Simulation summary

Ti(OH)$_{3}$-OTi(OH)$_{3}$ + HF$_{2}$⁻ + NH$_{4}$⁺ in water, first intermediate of Ti-O bond cleavage (cluster model of TiO$_{2}$), 3 further explicit waters, etchant at 1 mol/L, its parts already together, a path on which the metal first binds the new group; at this point: with the bond whole and a new group other than water on the metal by ωB97M-V/SMD//B3LYP-D4 => Wiberg bond order (WBO) of the titanium–oxygen bond to the leaving group 1.27